DFT results

Crystal  System  Method  Remark  Principal ³¹P hyperfine value (smallest in size) [MHz]  Principal ³¹P hyperfine value (middle in size) [MHz]  Principal ³¹P hyperfine value (largest in size) [MHz]
zinc-blende gallium phosphide  Te-on-P substitution paired with the Ga vacancy, charge -1, spin 1/2, about Cs symmetry, nucleus: P with 3 Ga at 2.35 Å, with the most spin  HSE06  the isotropic part lacks core polarization  180  180  833